Computed values

We ran hybrid DFT (HSE06) on SrCaZnBiAs [Pnma] and found that its density is 5.64 g/cm^3 and its decomposition energy (negative if stable) is 19 meV atom⁻¹. We ran DFT (PBEsol) on YZrSb [I4/mmm] and found that its density is 6.86 g/cm^3 and its density of states at the Fermi energy is 0.92 per eV per atom. When RaTeCl6 [R-3m] is calculated with r2SCAN+rVV10, the density is 4.07 g/cm^3, the decomposition energy (negative if stable) is 32 meV atom⁻¹ and the crystal binding energy relative to isolated atoms is 3.06 eV per atom. When Li5Cu2Ge2 [P-3m1] is calculated with r2SCAN+rVV10, the density is 4.17 g/cm^3, the decomposition energy (negative if stable) is 1 meV atom⁻¹, the crystal binding energy relative to isolated atoms is 3.03 eV per atom and the density of states at the Fermi energy is 0.14 per eV per atom. When ZrTaB4 [P6/mmm] is calculated with DFT (r2SCAN), the density is 9.05 g/cm^3, the crystal binding energy relative to isolated atoms is 7.29 eV per atom and the density of states at the Fermi energy is 0.21 per eV per atom. We ran DFT (r2SCAN) on MgNiAs [F-43m] and found that its density is 5.57 g/cm^3, its decomposition energy (negative if stable) is 73 meV atom⁻¹, its crystal binding energy relative to isolated atoms is 3.53 eV per atom and its density of states at the Fermi energy is 0.53 per eV per atom. When Ca2PtI2 [R-3m] is calculated with DFT (r2SCAN), the density is 5.12 g/cm^3, the decomposition energy (negative if stable) is 157 meV atom⁻¹ and the crystal binding energy relative to isolated atoms is 3.82 eV per atom. When Na4Zn3Ni9O16 [P2/m] is calculated with DFT (r2SCAN), the density is 5.91 g/cm^3, the decomposition energy (negative if stable) is 41 meV atom⁻¹, the crystal binding energy relative to isolated atoms is 4.33 eV per atom and the density of states at the Fermi energy is 0.04 per eV per atom. We ran DFT (r2SCAN) on Ho2AgBiO6 [R3] and found that its density is 8.45 g/cm^3. When Pd2Cu3Cd4In [P4/mmm] is calculated with DFT (r2SCAN), the density is 9.86 g/cm^3, the crystal binding energy relative to isolated atoms is 2.83 eV per atom and the density of states at the Fermi energy is 0.311 per eV per atom. When α-SnS [Pnma] is calculated with DFT (r2SCAN), the density is 4.91 g/cm^3, the decomposition energy (negative if stable) is 11 meV atom⁻¹ and the crystal binding energy relative to isolated atoms is 3.56 eV per atom. As measured, SnS (Pnma) has a density of 5.22 g/cm³ (orthorhombic, 298 K) and a cohesive energy of 682 kJ/mol (heats of formation). When LiRaBr3 [I4/mcm] is calculated with r2SCAN+rVV10, the density is 5.50 g/cm^3, the decomposition energy (negative if stable) is 24 meV atom⁻¹ and the crystal binding energy relative to isolated atoms is 3.72 eV per atom. When germanium telluride (GeTe) [Pnma] is calculated with r2SCAN+rVV10, the density is 5.86 g/cm^3 and the crystal binding energy relative to isolated atoms is 3.29 eV per atom. Measurements on GeTe (R3m) find a density of 6.14 g/cm³ and a cohesive energy of 589 kJ/mol (heats of formation). We ran DFT (r2SCAN) on NaTe2O6 [P2] and found that its density is 4.85 g/cm^3, its decomposition energy (negative if stable) is 43 meV atom⁻¹ and its crystal binding energy relative to isolated atoms is 3.71 eV per atom. We ran DFT (r2SCAN) on pekovite (SrSi2B2O8) (no spin) and found that its density is 3.37 g/cm^3 and its crystal binding energy relative to isolated atoms is 6.56 eV per atom. When RbBeAs [P63/mmc] is calculated with r2SCAN+rVV10, the density is 3.89 g/cm^3 and the crystal binding energy relative to isolated atoms is 3.09 eV per atom. We ran DFT (r2SCAN) on SrPtCd2 [Cmcm] and found that its density is 8.78 g/cm^3, its decomposition energy (negative if stable) is -15 meV atom⁻¹, its crystal binding energy relative to isolated atoms is 3.01 eV per atom and its density of states at the Fermi energy is 0.50 per eV per atom. We ran DFT (r2SCAN) on YIr3B [Pm-3m] and found that its density is 15.17 g/cm^3, its decomposition energy (negative if stable) is 39 meV atom⁻¹, its crystal binding energy relative to isolated atoms is 7.03 eV per atom and its density of states at the Fermi energy is 0.47 per eV per atom. We ran DFT (r2SCAN) on BaPr2Zn4S8 [P2/m] and found that its density is 4.09 g/cm^3. We ran DFT (r2SCAN) on Li2Cd2Zn [P4/m] and found that its density is 5.93 g/cm^3, its decomposition energy (negative if stable) is 62 meV atom⁻¹, its crystal binding energy relative to isolated atoms is 1.53 eV per atom and its density of states at the Fermi energy is 0.26 per eV per atom. We ran DFT (r2SCAN) on KBiTi2O6 [P4mm] and found that its density is 5.74 g/cm^3 and its crystal binding energy relative to isolated atoms is 5.61 eV per atom. Measurements on K0.5Bi0.5TiO3 (alloy, tetragonal, P4mm) find a density of 5.77 g/cm³ (ceramic, 298 K, X-ray density, powder XRD Rietveld). We ran rev-vdW-DF2 on Hf6OsTe2 [P-62m] and found that its density is 13.39 g/cm^3, its decomposition energy (negative if stable) is 42 meV atom⁻¹ and its density of states at the Fermi energy is 0.57 per eV per atom. We ran r2SCAN+rVV10 on CaMn2AsP [P21/m] and found that its density is 4.20 g/cm^3, its decomposition energy (negative if stable) is 3 meV atom⁻¹ and its crystal binding energy relative to isolated atoms is 4.09 eV per atom. When AsPO4 [P21] is calculated with DFT (r2SCAN), the density is 3.64 g/cm^3, the decomposition energy (negative if stable) is 17 meV atom⁻¹ and the crystal binding energy relative to isolated atoms is 4.79 eV per atom.